Computed values

HSE06-D3(BJ)//r2SCAN+rVV10 with a CCSD(T) cluster correction run on amorphous SiO2 bearing 2.1 trimethylsiloxy groups and 2.1 OH groups per nm², etch step (*O)3Si(OH) + HCl(g) → (*O)2SiCl(OH) + *OH (HCl breaking the Si-O back bond), at the silicon atom originally bound to oxygen at 1.61, 1.61, 1.62 and 1.65 Å, with the 1.65 Å bond being cleaved, 1.45 nm² slab model (remark: r2SCAN+rVV10 missed its lab check on barriers; one patch of a glass that a learned potential made; one site of one small amorphous model; the reference surface relaxed to a lower form) finished: activation energy from the adsorbed state = 2.25 eV, barrier height relative to the separated reactants = 1.94 eV, reverse barrier height = 0.30 eV, ΔE‡_overall (maximum of Ej − Ei with state j after state i) = 2.25 eV
r2SCAN run on hexagonal boron nitride, H-C pair (H_i–C_N), at the measured lattice, charge 0, C3v symmetry, atom: the defect's C, with 1 H and 3 B as neighbours finished: largest wavenumber from the one-atom partial Hessian (rest of the lattice frozen) = 1079 cm-1, middle principal Einstein frequency of the atom with the rest of the lattice held fixed = 1078 cm-1, lowest principal Einstein frequency of the atom with the rest of the lattice held fixed = 885 cm-1
rev-vdW-DF2 run on O2 on O-precovered Ir(111) (quarter monolayer, fcc hollows, 2×2 periodicity), molecular adsorption, coverage 0.98 nm⁻² (remark: not checked against measurements) finished: electronic adsorption energy ΔE_ads, exothermic negative = -1.26 eV
r2SCAN+rVV10 run on a 5-layer stack of WSe2 in AbA BaB AcA BaB AbA stacking, sites lettered from the bottom, anions in capitals (remark: not checked against measurements) finished: avg. ESP at layer 5 atoms minus avg. ESP at layer 4 atoms (bottom-up numbering) = -6.8 mV, upward e⁻ transfer (layer 4 → layer 5) = 0.11 ×10¹² cm⁻²
LAK on r2SCAN geometries run on amorphous InGaZnO4 quenched at 270 K/ps, O atom (bonded to 2 In and 1 Ga at 1.82 to 2.18 Å), defect-free, melt-quenched sample 1 (remark: such values missed their lab check; a learned potential made the glass) finished: C_Q(¹⁷O) = 5.41 MHz
PBE0-D3(BJ)//ωB97X-D3(BJ) run on gas-phase dissociative electron attachment e⁻ + SiCl3(OtBu) → SiCl3 + OtBu⁻ (remark: not checked against measurements) finished: thermochemical reaction threshold ΔE(0 K) = 3.15 eV
PBEsol run on Ta3Ru5B2 in No. 127, cell and coordinates from the r²SCAN meta-GGA finished: areal ballistic conductance for transport normal to the (001) plane = 0.345 ×10¹⁵ S/m², areal ballistic conductance for transport normal to the (100) plane = 0.0506 ×10¹⁵ S/m², areal ballistic conductance for transport normal to the (110) plane = 0.0556 ×10¹⁵ S/m², areal ballistic conductance for transport normal to the (101) plane = 0.329 ×10¹⁵ S/m², areal ballistic conductance for transport normal to the (111) plane = 0.315 ×10¹⁵ S/m²
r2SCAN+rVV10 run on P21/c-phase Hf0.5Zr0.5O2 with 6.25% of cation sites Ga, 6.25% of cation sites Sc and 3.12% of O sites vacant to compensate charge, zero stress, one Hf14Zr14Ga2Sc2O62 special quasirandom structure (SQS) (remark: not checked against measurements) finished: pseudocubic short-axis length = 5.095 Å, second-longest pseudocubic lattice parameter = 5.175 Å, max(apc, bpc, cpc) = 5.264 Å
r2SCAN ΔSCF on r2SCAN+rVV10 geometries run on clean (0001) surface of cobalt, surface Co atom (bonded to 9 Co, and to O of the adsorbate; 0.1 Å above the adsorbate-free surface's top heavy atom; one of 4 alike) beside intact adsorbed MoO2Cl2, at a coverage of 1.19/nm² (remark: its lab check passed, but had no case like this; partly dissociated, with a bond stretched by over 18%; its calibration, in a metal, may not carry over; at best metastable, as a reacted form is lower; about the mean of a spin-split line) finished: EB(Co 2p3/2) (EF = 0, calibrated to one experimental line) = 778.32 eV
transition-state theory on HSE06-D3(BJ)//r2SCAN+rVV10 run on native oxide of molybdenum, modeled as amorphous MoO3 with 4.1 OH per nm², reaction Ru(dmbd)(CO)3 → Ru(dmbd)(CO)2* + CO (Ru(dmbd)(CO)3 = tricarbonyl(2,3-dimethylbutadiene)ruthenium), 10 Pa gas pressure, 1.46 nm² cell (remark: r2SCAN+rVV10 missed its lab check on sticking probabilities; an approximate top, which may be no true saddle; an electron probably moves on adsorption; its electronic state is in doubt; one patch of a glass that a learned potential made) finished: log10 of the net rate per site in s⁻¹ at 150 °C, for this reaction in the absence of competing ones = -5.5, log10 of the net rate per site in s⁻¹ at 250 °C, for this reaction in the absence of competing ones = -4.7, log10 of the net rate per site in s⁻¹ at 350 °C, for this reaction in the absence of competing ones = -4.2, log10 of the net rate per site in s⁻¹ at 450 °C, for this reaction in the absence of competing ones = -3.7
transition-state theory on ωB97M-V//r2SCAN+rVV10 run on amorphous Si3N4 with 4.3 NH2 and 4.3 NH per nm², carrying the product of Ru(chd)(CO)3 → Ru(chd)(CO)2* + CO, H2 adsorbed, 10 Pa gas pressure, 1.16 nm² cell (remark: not checked against measurements; one patch of a glass that a learned potential made; the slab has a lower form) finished: log10 θ_mol,eq (fractional, non-reactive) at 250 °C = -6.6
r2SCAN+rVV10//rev-vdW-DF2 run on reaction AlH2F(a) → AlH2(a) + F(a) on Al-terminated γ-TiAl(110) (remark: the same calculation in rev-vdW-DF2 missed its lab check; the slab's lower magnetic state isn't used) finished: ETS relative to the gas-phase reactant = -1.60 eV